DFT results

r2SCAN run on SnTiBa2O6 (space group P4/mmm) finished: lattice constant a = 4.074 Å, lattice constant c = 8.114 Å, density = 6.624 g/cm³, mean distance to the nearest neighbour = 2.172 Å
r2SCAN run on CuPt3Ge6 (space group R-3m) finished: lattice constant a = 4.079 Å, lattice constant c = 36.52 Å, density = 10.27 g/cm³, mean distance to the nearest neighbour = 2.562 Å, shortest distance from Pt to its first shell of neighbours = 2.518 Å, longest distance from Pt to its first shell of neighbours = 2.674 Å